Crystal; Symmetry; Case; Method; Remark; Result
orthorhombic GeSe; -; -; rev-vdW-DF2; -; conduction-band effective mass 0.22 m₀
B2 MgLu; Pm-3m; -; DFT (LDA); -; average DOS within approximately ±0.4 eV of the Fermi level 0.958 states/eV per atom
Cd6SSe4Te; P3m1; -; hybrid DFT (HSE06); -; "calculated maximum gap around the Fermi energy 0.766 eV; calculated HOMO-LUMO energy gap ΔE_HL 0.766 eV"
PdPt3Ge2Si2; Pm; -; DFT-PBEsol; -; cell volume per atom 15.5 Å^3/atom
VSe2 (vanadium selenide); -; 2D sheet, with +1.5% equibiaxial strain applied in the sheet plane; hybrid DFT (HSE06); "not the ground state; doubtful: this k-mesh is coarse for a metal"; vacuum work function 4.74 eV
CuGaS2 (copper gallium sulfide); P3m1; (11-20) surface plane, slab thickness = 5.6 Å; PET-OMat-S (machine-learned potential); -; γ_surf 0.28 J/m2
(010)-oriented Zn3S2Se surface; Cc; slab thickness = 5.7 Å; PBE+D3; -; electron affinity 3.59 eV
SnGeSi10; P1; neutral hydrogen in an interstitial position, 24-site supercell, all Δμ = 0 relative to the elemental phases; PET-OMat-S (machine-learned potential); -; defect formation enthalpy ΔH_f 1.18 eV
Zr2SiGeO8; Pmmm; -; HSE06@PBE; -; calculated energy gap 3.25 eV
Nb3AlC2 (niobium aluminum carbide); P63/mmc; aluminum-site gallium, Ga doping level: 16.7%; DFT-PBEsol; -; average DOS within approximately ±0.4 eV of the Fermi level 0.296 states/eV per atom
Cd5ZnSe3Te3; Cm; -; SevenNet-l3i5 (machine-learned potential); -; bulk modulus 39 GPa
NiAs-type ZrTe; P63/mmc; tellurium-site chlorine, substituted fraction x = 1/18; DFT-PBE; -; average DOS within approximately ±0.4 eV of the Fermi level 0.493 states/eV per atom